Simulation summary

NbTlO4 (Cmmm); MACE-MPA-0 (machine-learned potential); wavenumber of the lowest-lying optical phonon at the Brillouin zone centre (negative if imaginary) -132.4 cm⁻¹
Na2O (Pn-3m), on the lattice of Ag2O; RPBE; wavenumber of the lowest-lying optical phonon at the Brillouin zone centre (negative if imaginary) -75.02 cm⁻¹